We ran r2SCAN on Tb4ZrAl15 (R-3m, No. 166) and found that its avg. Bader charge (Tb) is 1.06 e, its avg. Bader charge (Zr) is 1.02 e and its avg. Bader charge (Al) is -0.35 e.
When Na2CoCl4 (sodium tetrachlorocobaltate(II)) (Pnma, No. 62) is calculated with r²SCAN+U, the VB1–VB2 splitting in the spin channel of the VBM is 0.00 eV.
We ran r²SCAN+rVV10 shifted to the HSE06 gap on Sr2GeS4 (Pnma, No. 62) and found that its long-wavelength limit of the optical refractive index n_∞ is 2.04, its ε_∞ is 4.16, its refractive index n (λ = 589 nm) is 2.11, its long-wavelength birefringence is 0.033, its double refraction for 589 nm light is 0.039 and its V_d is 21.
When LiMgZnF6 (P4_2nm, No. 102) is calculated with HSE06, the calculated E_gap is 0.8 eV.
We ran r2SCAN on Li2PbGeSe2S2 (C2, No. 5) and found that its V_zz at the S nucleus is 13.3 ×10²¹ V/m², its η of the EFG at S is 0.45, its absolute value of the nuclear quadrupole coupling constant of sulfur is 22.2 MHz and its highest zero-field quadrupole resonance frequency of the S nuclei is 11.5 MHz.
When CsNaSb (I4/mmm, No. 139) is calculated with r²SCAN+rVV10, the calculated E_gap is 0.2 eV.
We ran r²SCAN+U on RbFeF4 (P4/mmm) and found that its mean Bader basin volume V_Bader of Rb is 27.7 Å³, its mean Bader basin volume V_Bader of Fe is 7.1 Å³ and its mean Bader basin volume V_Bader of F is 15.6 Å³.
We ran r2SCAN on KAgGaF6 (C2, No. 5) and found that its effective density of states in the valence band at room temperature is 4.4e+20 per cm³, its VB1–VB2 splitting in the spin channel of the VBM is 1.03 eV and its magnitude of the VBM offset between spin channels is 0.33 eV.